First-principles data

We ran PBEsol on w-AlN with 6.25% Si and 2.08% compensating vacancies on the cation sublattice ((0001) film, equibiaxial strain +2%, one SQS realization, cell contents Al44Si3N48) (remark: not checked against measurements) and found that its √(C_33^D/ρ) is 10.22 km/s.
We ran r²SCAN+rVV10 on wurtzite AlN with Y on 16.7% of the cation sites ((0001) film at +2% biaxial strain, one quasi-random Al40Y8N48 cell) (remark: not checked against measurements) and found that its √(C_33^D/ρ) is 9.09 km/s.
When wurtzite AlN with 8.33% Zn and 8.33% Zr on the cation sublattice ((0001) film, equibiaxial strain +2%, one SQS realization, cell contents Al40Zn4Zr4N48) is calculated with PBEsol (remark: not checked against measurements), the √(C_33^D/ρ) is 8.88 km/s.
When Yb-doped wurtzite GaN with Yb on 8.33% of cation sites (fully relaxed Ga44Yb4N48 supercell, one special quasi-random structure) is calculated with PBEsol (remark: not checked against measurements), the √(C_33^D/ρ) is 7.11 km/s.
We ran LDA on Y-doped wurtzite Al0.75Sc0.25N with Y on 16.7% of cation sites ((0001) film, equibiaxial strain -3%, one SQS realization, cell contents Al28Sc12Y8N48) (remark: not checked against measurements) and found that its √(C_33^D/ρ) is 8.19 km/s.
We ran PBEsol on wurtzite AlN with 16.7% Zn and 16.7% Zr on the cation sublattice ((0001) film, equibiaxial strain +2%, one SQS realization, cell contents Al32Zn8Zr8N48) (remark: not checked against measurements) and found that its √(C_33^D/ρ) is 7.86 km/s.
We ran LDA on La-doped wurtzite Al0.67Sc0.33N with La on 16.7% of cation sites ((0001) film, equibiaxial strain +3%, one SQS realization, cell contents Al24Sc16La8N48) (remark: not checked against measurements) and found that its √(C_33^D/ρ) is 6.97 km/s.
We ran r²SCAN+rVV10 on hexagonal wurtzite AlN with a cation-site Ti fraction of 8.33% and an anion-site C fraction of 8.33% (fully relaxed Al44Ti4C4N44 supercell, one special quasi-random structure) and found that its √(C_33^D/ρ) is 10.44 km/s.
We ran r2SCAN on wurtzite AlN with 16.7% Ca and 16.7% Si on the cation sublattice ((0001) film, equibiaxial strain 0%, one SQS realization, cell contents Al32Ca8Si8N48) (remark: not checked against measurements) and found that its √(C_33^D/ρ) is 9.60 km/s.
When wurtzite AlN with Y on 33.3% of the cation sites ((0001) film at +3% biaxial strain, one quasi-random Al32Y16N48 cell) is calculated with r2SCAN (remark: not checked against measurements), the √(C_33^D/ρ) is 7.84 km/s.
When wurtzite GaN with 4.17% Mg and 4.17% Hf on the cation sublattice (fully relaxed Ga44Mg2Hf2N48 supercell, one special quasi-random structure) is calculated with r2SCAN (remark: not checked against measurements), the √(C_33^D/ρ) is 7.72 km/s.
When wurtzite GaN with Mg on 18.8% of the cation sites and compensating vacancies on 6.25% of the N sites (stress-free, one quasi-random Ga39Mg9N45 cell) is calculated with PBEsol (remark: not checked against measurements), the √(C_33^D/ρ) is 7.43 km/s.